| Compound | System | Functional | Remark | Result |
|---|---|---|---|---|
| amorphous form of InGaZnO₄ | O atom (bonded to 1 In and 3 Zn; 3.77 Å from the defect) at an O vacancy (charge 0; the missing O was bonded to 1 In and 3 Zn; nearest metals Zn at 1.6 Å, Zn at 1.8 Å, In at 1.9 Å, Zn at 2.5 Å and Ga at 3.3 Å) | r2SCAN | not checked against measurements; a learned potential made the glass; with the core hole its sign may differ | initial-state chemical shift of the O 1s binding energy from its mean in the defect-free film 0.21 eV; O 1s binding energy shift without final-state effects, relative to the same atom in the absence of the defect 0.11 eV |
| methylated amorphous SiO2 (a model of SiOCH), with 2.8 Si-CH3 and 1.4 OH per nm², carrying the product of O-H* + Ru(C6H6)(chd) → O-Ru(C6H6)(chd·H)* | reaction Ru(C6H6)(chd·H)* + H2 → RuH(C6H6)* + chd·H2, 1.45 nm² cell | HSE06-D3(BJ)//r2SCAN+rVV10 | not checked against measurements; a lower path may exist; an unconfirmed saddle; one patch of a glass that a learned potential made; the saddle may be that of another motion; the slab may have a lower form | activation barrier relative to the adsorbed state 1.48 eV; E_TS − E(separated reactants) 1.39 eV |
| Al substituting for one Ru atom 2.3 Å beneath the stepped Ru(101̄5) surface | - | rev-vdW-DF2 | - | vertical position of Al above the clean surface's outermost atoms -2.35 angstrom; off-site relaxation distance of aluminum 0.06 angstrom; shortest Al–Ru distance 2.55 angstrom; net charge on aluminum (Bader partitioning) 1.94 e; maximum host-atom displacement Δr_max 0.09 angstrom |
| surface of amorphous HfO₂, initially clean, with HBr adsorbed at an areal density of 2.5 nm⁻² | removal of one surface atom as H2O(g), 1.20 nm² cell | RPBE//r2SCAN+rVV10 | not checked against measurements; a rebuilt layer, which a real surface needn't reach; an upper bound; one patch of a glass that a learned potential made | lowest removal energy found among the sites, with any ligands supplied by the surface 0.73 eV |